First-principles data

| compound | space group | case | functional | remark | result |
|---|---|---|---|---|---|
| pyrochlore Gd2Hf2O7 | - | In_Hf defect, 1 out of 8 | PBEsol | - | net spin moment of the cell 55 μB; largest spin moment on one atom 6.852 μB |
| W4MoO12 | I4/mmm | neutral W vacancy, 34-atom cell | HSE06 | doubtful | net spin moment of the cell 4.949 μB |
| tetragonal Ra2MgF6 | I4/mmm | neutral V_Ra defect, calculated in a cell of 45 atoms | LDA | - | net spin moment of the cell 2 μB; largest spin moment on one atom 0.240 μB |
| rhombohedral AuCoS2 | R-3m | Ni_Co defect, 1 out of 7 | PBEsol | doubtful | net spin moment of the cell 0.173 μB; largest spin moment on one atom 0.069 μB |